Calculated properties

We ran r2SCAN on monoclinic InAl3P2Sb2 (space group Cm) and found that its mean distance between the indium site and the 4 closest atoms is 2.677 Å.
When monoclinic InBiSe (space group P2_1/m) is calculated with r²SCAN+D3(BJ), the mean distance between the indium site and the 4 closest atoms is 2.730 Å.
We ran HSE06 on monoclinic InSbV2O8 (space group P2) and found that its mean distance between the indium site and the 4 closest atoms is 2.043 Å.
When monoclinic In6P3SbAs2 (space group Cm) is calculated with r2SCAN, the mean distance between the indium site and the 4 closest atoms is 2.635 Å.
When monoclinic In8P3As4Sb (space group Pm) is calculated with r2SCAN, the mean distance between the indium site and the 4 closest atoms is 2.638 Å.
We ran r2SCAN on monoclinic Y2Cu3In (space group Cm) and found that its mean distance between the indium site and the 4 closest atoms is 2.680 Å.
When monoclinic In4O4I3Br (space group Cm) is calculated with r²SCAN+D3(BJ), the mean distance between the indium site and the 4 closest atoms is 2.178 Å.
We ran r2SCAN on monoclinic In3PAsSb (space group Cm) and found that its mean distance between the indium site and the 4 closest atoms is 2.682 Å.
We ran r2SCAN on monoclinic In4BAs3Sb2 (space group Cm) and found that its mean distance between the indium site and the 4 closest atoms is 2.694 Å.
When monoclinic AlIn3S2Se4 (space group Cm) is calculated with HSE06, the mean distance between the indium site and the 4 closest atoms is 2.581 Å.